{"compound": "Cu2NaF6", "space_group": "C2/m, No. 12", "method": "r2SCAN", "remark": "the magnetic order is undecided", "net magnetic moment μ [μB/atom]": 0.33}
{"compound": "Cu2Mn", "space_group": "Pmma, No. 51", "method": "r2SCAN", "bulk modulus B0 [GPa]": 126}
{"compound": "CuHgSe2O6", "space_group": "P21/c, No. 14", "method": "HSE06", "calculated Eg^dir [eV]": 3.87}
{"compound": "Zn3Co2Sb4", "space_group": "C2/c, No. 15", "method": "r2SCAN+rVV10", "density [g/cm³]": 7.87, "decomposition energy ΔEd (compound minus competing phases) [meV atom⁻¹]": 83, "E_coh per atom [eV/atom]": 2.95, "D(EF) [per eV per atom]": 0.47}